- rhombohedral CaYS2 (calcium yttrium sulfide) [R-3m, no. 166]: r²SCAN net spin moment 0.00 μB per atom
- Li8TeO6 [R-3]: r²SCAN net spin moment 0.00 μB per atom
- Sr(OH)F [Pmn21]: r²SCAN net spin moment 0.00 μB per atom
- tetragonal BeTe (beryllium telluride) [P4/nmm, no. 129]: HSE06+D3 net spin moment 0.00 μB per atom
- spinel Y2MgSe4: r2SCAN+rVV10 net spin moment 0.00 μB per atom
- tetragonal AlHfTe (aluminum hafnium telluride) [P4/nmm, no. 129]: r2SCAN+rVV10 net spin moment 0.00 μB per atom
- cubic CaAg2Tl intermetallic [Fm-3m, no. 225]: r²SCAN net spin moment 0.00 μB per atom
- rhombohedral SrAcAlSnO6 [R3, no. 146]: HSE06 net spin moment 0.00 μB per atom
- orthorhombic SrMg2Pd2 intermetallic [Pnma, no. 62]: r²SCAN net spin moment 0.00 μB per atom
- hexagonal NbI3 (niobium iodide) [P6_3/mcm, no. 193]: r2SCAN+D4 net spin moment 0.00 μB per atom
- monoclinic CsBiO2 (cesium bismuth oxide) [C2/c, no. 15]: r²SCAN net spin moment 0.00 μB per atom
- orthorhombic CsU2Se6 (cesium uranium selenide) [Immm, no. 71]: r2SCAN+rVV10 (remark: the magnetic order is undecided) net spin moment 0.46 μB per atom
- rhombohedral LiNiIrH7 (lithium nickel iridium hydride) [R3m, no. 160]: PBEsol net spin moment 0.00 μB per atom
- zircon-type YAsO4 [I41/amd]: r²SCAN net spin moment 0.00 μB per atom
- rhombohedral Ca4AsCl5 [R-3m, no. 166]: r²SCAN net spin moment 0.00 μB per atom
- rhombohedral CsZr3Bi3Te (cesium zirconium bismuth telluride) [R-3m, no. 166]: r²SCAN net spin moment 0.00 μB per atom
- rhombohedral AgSn5Sb3P [R3m, no. 160]: rev-vdW-DF2 net spin moment 0.00 μB per atom
- WTe [P63/m]: r2SCAN+rVV10 net spin moment 0.00 μB per atom
- orthorhombic Ga7Ge2Sb9H2 [Amm2, no. 38]: r²SCAN net spin moment 0.00 μB per atom
- orthorhombic CdSiP2 [Pna2_1, no. 33]: r²SCAN net spin moment 0.00 μB per atom
- orthorhombic CaY2H4O2 [Imm2, no. 44]: r2SCANh net spin moment 0.00 μB per atom
- hexagonal MoNiP2 (molybdenum nickel phosphide) [P6_3/mmc, no. 194]: r²SCAN net spin moment 0.00 μB per atom
- LuNiIrB [C2]: PBE net spin moment 0.00 μB per atom
- trigonal HfZnAl2 intermetallic [P3_121, no. 152]: r²SCAN net spin moment 0.00 μB per atom
- orthorhombic SrGeTeS [Pmn2_1, no. 31]: r²SCAN net spin moment 0.00 μB per atom
- D019 Mg3Sn: r²SCAN net spin moment 0.00 μB per atom
- orthorhombic OsSe2 (osmium selenide) [Pnnm, no. 58]: r2SCAN+rVV10 net spin moment 0.00 μB per atom
- LiSrBi [Pnma]: r2SCAN+rVV10 net spin moment 0.00 μB per atom
- cubic Na3NXe [Pm-3m, no. 221]: r2SCAN+rVV10 net spin moment 0.00 μB per atom
- orthorhombic AlOBr [Pmmn, no. 59]: r²SCAN net spin moment 0.00 μB per atom
- cubic Y3AlBr3 (yttrium aluminum bromide) [Pm-3m, no. 221]: r2SCAN+rVV10 net spin moment 0.00 μB per atom
- Cs3AgP4O12 [P1]: r²SCAN net spin moment 0.00 μB per atom